r²SCAN+D3(BJ)-ATM predicts that the Ag₉Cu(100) surface (C2/m) (film 9.9 angstroms in thickness) (remark: doubtful: it includes the strain energy of another functional's geometry) has a specific surface energy of 1.23 J m-2.
optB88-vdW gives the (100) surface of Mg4PtCu (I422) (12.8 Å film) a work function Φ of 3.62 eV.
DFT-HSE06 gives the Ti₄Ir₃(001) surface (P-1) (film 11.7 angstroms in thickness) a computed band gap of 0.00 eV.
r²SCAN+D3(BJ)-ATM gives a two-dimensional crystal of ZrS₂I₂ (C2/m) (layer count 2) a cleavage energy Ecl of 0.17 J m-2.
HSE12s gives FeCo3Ni8 (P-31m) a computed band gap of 0.00 eV.
DFT (LDA) gives the KCuTe(11-20) surface (P6₃/mmc) (film 11.0 angstroms in thickness) an IP of 4.05 eV.
DFT-PBEsol gives YScCS (R3m) a computed HOMO-LUMO gap of 0.000 eV.
HISS gives the (11-20) surface of Pb2SnSTe2 (P3m1) (4.4 Å film) an IP of 5.32 eV.
mBEEF predicts that the VNi₂Al(110) surface (Fm-3m) (film 8.1 angstroms in thickness) has a work function Φ of 4.65 eV.
GFN1-xTB (tight binding) predicts that ZrWMo2S8 (P-6m2) (remark: doubtful: it relaxed to a cell whose proportions differ from the given one's by over 8%) has a DOS within ~0.4 eV of EF of 0.197 states/eV per atom.
DFT (LDA) predicts that a (001) slab of Y₃AlSe₂ (approximately 13 Å thick, indexed in the ordered unit cell, with Lu on the outermost Y sites) has a computed band gap of 0.00 eV.
DFT-r2SCAN gives the (10-10) surface of TlNO2 (P3121) (11.1 Å film) a specific surface energy of 0.14 J m-2.
DFT-PBEsol gives the TaIr(001) surface (I4₁/amd) (film 10.4 angstroms in thickness) a work function Φ of 4.47 eV.
DFT-PBEsol predicts that Mo₃C₂Si (P6₃/mmc) has a DOS within ~0.4 eV of EF of 0.671 states/eV per atom.
BEEF-vdW gives Sb(Sn) in HgSnAs₂ (I-42d) (on 1 of 8 sublattice sites) (remark: doubtful: it includes the strain energy of another functional's geometry) an energy of substitution of 0.71 eV.
DFT-PBEsol gives the Ag₃SiTe₄(100) surface (I-42m) (film 6.2 angstroms in thickness) a work function Φ of 4.84 eV.